Simulation summary

Mg2Tl in P-62m, (10-10) surface, 14.1 Å film; HSEsol; calculated band gap 0.0 eV
GaFe4Ti3 in P4/mmm, no. 123; DFT-PBEsol; elastic constant C33 388.1 GPa; elastic constant C44 81.10 GPa; Poisson's ratio (Hill average) 0.290; longitudinal speed of sound in a polycrystal 6.810 km/s; transverse speed of sound in a polycrystal 3.701 km/s; elastic Debye temperature 534.5 K